Simulation summary

Crystal, Symmetry, Case, Theory, Remark, Top optical phonon [cm⁻¹]
ordered Mg0.5Zn0.5O, R3m, at p = 2.5 GPa, DFT-PBEsol, without LO-TO splitting, 556
Ga2AlBP4, R3m, fixed Ga2AlBAs4 cell, PET-OMAD-S (machine-learned potential), without LO-TO splitting, 639